Calculated properties

Sr$_3$Sb$_2$S$_4$Te$_2$ (R-3m) | LDA | calculated largest energy gap near the Fermi level: 0.785 eV | calculated HOMO-LUMO gap: 0.785 eV
MgRh$_2$Si (Cmcm), neutral vacant Rh site ($\mathrm{Va_{Rh}}$), 24-atom cell, from the pure elements | r²SCAN+SOC | E$_f$: 1.9 eV
In$_4$NAs$_3$ (P-4m2), Si incorporated on the N sublattice ($\mathrm{Si_{N}}$), 1 in 4 | r²SCAN | calculated HOMO-LUMO gap: 0.000 eV
Zr$_3$Pd$_3$GeSi$_2$ (Imm2) | PBEsol+DMFT | largest long-lived d-shell local moment in the paramagnetic state: 0.002 μB | maximum instantaneous local moment of a d shell: 0.850 μB
PtAuAgZn (P4mm), Ni incorporated on the Pt sublattice ($\mathrm{Ni_{Pt}}$), 1 in 8 | GGA-PBEsol | density of electronic states g(E) within roughly 0.4 eV on either side of the Fermi level: 0.305 states/eV per atom
MgScHfFe (P4mm), (110) surface, 4.3 Å film | r²SCAN | specific surface energy: 1.4 J/m2
hexagonal germanium(IV) oxide, (10-11)-oriented surface, 6.9 Å film | HISS | calculated bandgap: 4.3 eV [experiment: bulk GeO2 (hexagonal, quartz type, P3121): band gap 6.6 eV]
ordered Mg$_{0.5}$Zn$_{0.5}$O (C2/m) | r²SCAN+rVV10 | calculated largest energy gap near the Fermi level: 2.846 eV | calculated HOMO-LUMO gap: 2.846 eV [experiment: Mg0.5Zn0.5O (alloy): band gap 4.5 eV (film, metastable solid solution)]
Y$_2$RuCo (Fm-3m), (110)-oriented surface, 7.1 Å film | HSE12s (remark: doubtful: it includes the strain energy of another functional's geometry) | specific surface energy: 0.3 J/m2
Ti$_3$S$_4$Se$_2$ (P3m1), P incorporated on the Se sublattice ($\mathrm{P_{Se}}$) (site 2 of 2), 1 in 8 | SevenNet-0 (machine-learned potential) (remark: doubtful: it includes the strain energy of another functional's geometry) | substitution energy E$_{sub}$: 1.3 eV
Ag$_3$Pd$_2$Sn (C2) | r²SCAN | density of electronic states g(E) within roughly 0.4 eV on either side of the Fermi level: 0.334 states/eV per atom | shear modulus (VRH average): 32.28 GPa | VRH Young's modulus: 88.93 GPa | enthalpy of mixing ΔH$_{mix}$ from the R32 end members Pd$_5$Sn and Ag$_5$Sn: -21.81 meV atom⁻¹ | Poisson's ratio (Voigt–Reuss–Hill average): 0.378 | polycrystalline longitudinal sound velocity: 3.930 km/s
Ag$_7$Cu (Cmmm) | HSE | density of electronic states g(E) within roughly 0.2 eV on either side of the Fermi level: 0.229 states/eV per atom
Cs$_2$ScAgF$_6$ (Fm-3m) | LDA | calculated largest energy gap near the Fermi level: 3.277 eV | calculated HOMO-LUMO gap: 3.277 eV
La$_2$YCu$_3$O$_6$ (C2/m), (110)-oriented surface, 10.8 Å film | HSE | calculated minimum direct band gap: 3.670 eV
IrPtCuAl (F-43m) | HISS (remark: doubtful) | density of electronic states g(E) within roughly 0.4 eV on either side of the Fermi level: 0.227 states/eV per atom
Si$_3$Ge$_2$Sn (I-4m2), (100)-oriented surface, 4.0 Å film, hydrogen-capped | r²SCAN | ionization energy: 4.7 eV
stannite Cu$_2$HgGeS$_4$ (I-42m), Si incorporated on the Cu sublattice ($\mathrm{Si_{Cu}}$), 1 in 8 | GGA-PBEsol (remark: doubtful) | substitution energy E$_{sub}$: 2.4 eV
YCo4Sn6 (I-42m), (001) surface, 9.3 Å film | HSE (remark: doubtful: it includes the strain energy of another functional's geometry) | specific surface energy: 1.2 J/m2
ScTiMn$_4$ (F-43m), Zr incorporated on the Sc sublattice ($\mathrm{Zr_{Sc}}$), 1 in 4 | MS0 (remark: doubtful) | density of electronic states g(E) within roughly 0.4 eV on either side of the Fermi level: 0.538 states/eV per atom | spin polarization ratio near the Fermi energy: -6.28 % | net magnetic moment of the simulation cell (spin only): 14.11 μB | largest on-site spin moment: 1.325 μB
HgTl$_2$SnI$_4$ (C2/m) | TASK | calculated largest energy gap near the Fermi level: 2.651 eV | calculated HOMO-LUMO gap: 2.651 eV
Cs$_2$N$_3$Br (P4/mbm) | r²SCAN | heat of formation: -0.9 eV atom⁻¹
TiMoAl$_4$, (001) thin film, about 12 Å thick ({001} on the underlying tetragonal axes) | r²SCAN | density of electronic states g(E) within roughly 0.2 eV on either side of the Fermi level: 0.461 states/eV per atom | spin polarization ratio near the Fermi energy: 11.13 % | largest on-site spin moment: 0.436 μB
Sc$_2$GeTe (P6$_3$/mmc) | LDA | density of electronic states g(E) within roughly 0.4 eV on either side of the Fermi level: 0.300 states/eV per atom
PuOsB$_4$ (Cmmm), (010)-oriented surface, 9.4 Å film | PBEsol+SOC (remark: not the ground state) | density of electronic states g(E) within roughly 0.2 eV on either side of the Fermi level: 1.002 states/eV per atom | largest on-site spin moment: 4.200 μB | maximum absolute local orbital moment: 2.475 μB
Ag$_2$SnTe$_3$ (Cc) | MACE-MPA-0 (machine-learned potential) | bulk modulus: 33 GPa
AlB2-type niobium diboride (P6/mmm), Ga incorporated on the Nb sublattice ($\mathrm{Ga_{Nb}}$), 4.17% Ga | r²SCAN+D3(BJ) | density of electronic states g(E) within roughly 0.4 eV on either side of the Fermi level: 0.320 states/eV per atom
Sr$_6$SiSn$_2$ (P-62m) | r²SCAN+D3(BJ)+SOC (remark: doubtful: it includes the strain energy of another functional's geometry) | heat of formation: -0.6 eV atom⁻¹
Cd$_2$Sn$_4$Se$_5$S (Cmmm) | HSE | density of electronic states g(E) within roughly 0.4 eV on either side of the Fermi level: 0.054 states/eV per atom
Ti$_5$Ge$_3$ (P-31m), Sn incorporated on the Ge sublattice ($\mathrm{Sn_{Ge}}$), 1 in 18 | r²SCAN+D3(BJ) | density of electronic states g(E) within roughly 0.4 eV on either side of the Fermi level: 0.685 states/eV per atom
V$_2$CuGa (P2$_1$/m) | PET-MAD-S 1.6 (machine-learned potential) | cell volume per atom: 13 Å³/atom
Sr$_2$RhGa (R3m), (11-20)-oriented surface, 6.4 Å film | vdW-DF-cx (remark: doubtful: it includes the strain energy of another functional's geometry) | specific surface energy: 0.9 J/m2
Na2CdSTe (P3m1), (11-20) surface, 6.8 Å film | r²SCAN | specific surface energy: 0.4 J/m2